Q: What does MACE-MPA-0 (machine-learned potential) give for W4IrPtNi2Al8 (space group Fmm2) (remark: doubtful: it relaxed to a cell whose proportions differ from the given one's by over 8%)?
A: The formation energy is -0.36 eV per atom.

Q: What does MACE-MPA-0 (machine-learned potential) give for Ag5Cu2 (space group I4/mmm)?
A: The formation energy is 0.04 eV per atom.

Q: What does SCAN+rVV10 give for CdGa4P4Se (space group Cm) (remark: doubtful: it includes the strain energy of another functional's geometry)?
A: The formation energy is -0.45 eV per atom.

Q: What does DFT-LDA give for RbAuC2 (space group P4/mmm)?
A: The formation energy is 0.33 eV per atom.

Task: estimate the DFT-LDA result for SrTi2HfO6 (space group P4/mmm).
Answer: formation energy -3.27 eV per atom

Task: estimate the DFT-LDA result for SrSiF6 (strontium silicofluoride) (space group R-3).
Answer: formation energy -3.75 eV per atom

Q: What does HSE give for Co5Ni (space group Cmmm) (remark: doubtful: it includes the strain energy of another functional's geometry)?
A: The formation energy is -0.10 eV per atom.

Q: What does RPA@r2SCAN give for AuPbBi (space group P3m1)?
A: The formation energy is 0.03 eV per atom.

Q: What does SG4 give for ScInTe2 (space group R-3m)?
A: The formation energy is -0.81 eV per atom.

When Sc2O3 (Ia-3) is measured, the formation enthalpy is -1906.7 kJ/mol (298 K).
Task: estimate the GGA-PBEsol result for Sc2O3 (scandium sesquioxide) (space group R3m).
Answer: formation energy -3.52 eV per atom

Task: estimate the vdW-DF-cx result for As5P3 (space group P1) (P1 atomic arrangement with 42% mixed pairs) (remark: doubtful: it includes the strain energy of another functional's geometry).
Answer: formation energy 0.06 eV per atom

Q: What does GGA-PBEsol give for Cd2Mg3Se5 (space group I-4m2)?
A: The formation energy is -0.95 eV per atom.

Task: estimate the GGA-PBEsol result for La2Bi (space group I4/mmm).
Answer: formation energy -0.78 eV per atom

Q: What does SevenNet-l3i5 (machine-learned potential) give for TaMoIr2Co4 (space group Cmmm)?
A: The formation energy is -0.22 eV per atom.

In the lab, As2S3 (P21/c) shows a formation enthalpy of -85.8 kJ/mol (α, orpiment, 298.15 K).
Q: What does r2SCAN+D3(BJ) give for orpiment (arsenious sulfide)?
A: The formation energy is -0.23 eV per atom.

Task: estimate the rev-vdW-DF2 result for W3TaS2Se4Te2 (space group P3m1) (P3m1 atomic arrangement with 4% mixed pairs).
Answer: formation energy -0.55 eV per atom